Computed values

With PBEsol, we obtain for Ni3In2Sn (R32) a bulk modulus of 116 GPa.
With GLLB-SC, we obtain for MgZnCd2Te4 (Cm) (+3% biaxial strain in the (010) plane) a computed smallest direct gap of 1.516 eV.
With HSE06, we obtain for ScPt2Pb (Fm-3m, #225) (on the lattice of ScCo2Pb) a density of states within about 0.2 eV of the Fermi level of 0.378 states/eV per atom and a mean Fermi velocity of 8.131 10⁵ m/s.
With r²SCAN+SOC, we obtain for Tl3BiTe4 (I4/mmm, #139) a volume of 33.5 Å³ per atom.
With TASK, we obtain for ordered In0.5Al0.5Se (R3m, #160) a computed band gap of 0.25 eV.
Calculations on MgSn5 (P-62m, #189) with PET-MAD-S 1.6 (machine-learned potential) (remark: without LO-TO splitting) yield a highest zone-center phonon frequency of 156 cm⁻¹.
With PBEsol, we obtain for Ag2GeTe2S (Cmc21, #36) (at 1 GPa) (remark: without LO-TO splitting) a highest zone-center phonon frequency of 315 cm⁻¹.
With PET-OMat-S (machine-learned potential), we obtain for Ga2Al2N3P (P3m1, #156) a volume of 13.0 Å³ per atom.